formula & symmetry & system & functional & remark & result \\
\hline
the reaction SiClCH2CHCH2* → CH2CHCH2* + SiCl* on Si-terminated MnP-type RhSi(011) (axes b < a < c) & - & - & rev-vdW-DF2 & this method missed its lab check & E$_a$ from the adsorbed reactant 0.72 eV \\
orthorhombic TiSi$_2$ & #70 & self-supporting film (orientation (001), thickness 0.85 nm), 4-atomic-layer slab, current in the [1-10] direction at 300 K, axes chosen so that a < b < c & PBEsol on rescaled r2SCAN geometries & not checked against measurements & width-normalized ballistic conductance at ΔE$_F$ = -0.2 eV 6.12 G₀/nm; width-normalized ballistic conductance at ΔE$_F$ = -0.1 eV 6.49 G₀/nm; width-normalized ballistic conductance at ΔE$_F$ = +0.1 eV 7.52 G₀/nm; width-normalized ballistic conductance at ΔE$_F$ = +0.2 eV 7.68 G₀/nm \\